- ordered Ta₀.₅Nb₀.₅PO₅ (#99): DFT (PBE) energy relative to the composition-weighted average of NbPO₅ and TaPO₅ in their P4/nmm forms 1.062 meV atom⁻¹